Calculated properties

r²SCAN run on AlPd2Pt [Fmmm, #69], uniaxial strain ∥ [100]: +2% finished: DOS within ~0.2 eV of EF = 0.512 states/eV per atom, strain energy per atom = 0.744 meV/atom, uniaxial normal stress (compression negative) = 0.833 GPa
SevenNet-l3i5 (machine-learned potential) run on VNiGe [P-6m2] finished: G_VRH = 53.29 GPa, VRH Young's modulus = 147.6 GPa, ΔE (vs. Pnma phase) = 86.90 meV/atom, Voigt-Reuss-Hill Poisson ratio ν_VRH = 0.385, longitudinal wave velocity of the polycrystalline aggregate = 6.036 km s⁻¹, S-wave velocity of the polycrystalline material = 2.609 km s⁻¹
HSE run on InAl3BAs5 [Cm] finished: computed bandgap = 1.4 eV
SOGGA run on FeO6Sr2Zn [Fm-3m, #225] (remark: doubtful: it includes the strain energy of another functional's geometry) finished: E_f = -1.9 eV/atom
GGA-PBEsol run on Cu2Ni3Sn2 [Cm, #8] finished: DOS within ~0.2 eV of EF = 0.637 states/eV per atom
r²SCAN run on BiSSc2 [R-3m, #166] finished: unit cell dimension a = 3.902 Å, cell parameter along the c axis = 19.97 Å, crystal density = 6.262 g/cm³, average distance from each atom to its closest neighbor = 2.731 Å
BEEF-vdW run on ordered AlZrSe1.5S1.5 [Pm, #6] finished: DOS within ~0.2 eV of EF = 0.385 states/eV per atom
GGA-PBEsol run on CaS2Sn [P4/nmm, #129], initial symmetry P21/m finished: single-crystal elastic constant C33 = 134.0 GPa, single-crystal elastic constant C44 = 17.39 GPa, Voigt-Reuss-Hill Poisson ratio ν_VRH = 0.274, longitudinal wave velocity of the polycrystalline aggregate = 5.082 km s⁻¹, S-wave velocity of the polycrystalline material = 2.837 km s⁻¹, θD from the mean sound velocity = 329.3 K
PBEsol+DMFT run on FeGe4Sm2 [Amm2, #38] finished: largest local d moment surviving at long times in the paramagnet = 0.595 Bohr magnetons, maximum equal-time d-shell moment = 1.786 Bohr magnetons, mass enhancement m*/m = 1.345
MVS run on FePtF6 [R-3] finished: net magnetization = 0.5 Bohr magnetons per atom
PBEsol+D3(BJ)-ATM run on Mo6S8U [R-3, #148] (remark: doubtful: it includes the strain energy of another functional's geometry) finished: E_f = -1.0 eV/atom
SCAN run on half-Heusler NiSbY, +1.6% biaxial strain in (001), no Poisson relaxation finished: strain energy per atom = 7.674 meV/atom, mean in-plane stress (negative in compression) = 3.804 GPa
optPBE-vdW run on N6Zn [C2, #5], -3% (001) biaxial strain (remark: doubtful) finished: effective mass of electrons = 1.55 mₑ
r²SCAN run on Si3Ge6C [R3m], +2% uniaxial strain along [0001] finished: mean transverse strain ε_trans = -0.317 %
GGA-PBEsol run on Ta2W5 [R-3m] finished: E_f = -0.1 eV/atom
HSE run on ordered HfSTe0.5Se0.5 [Imm2, #44] (remark: doubtful) finished: computed minimum direct band gap = 0.232 eV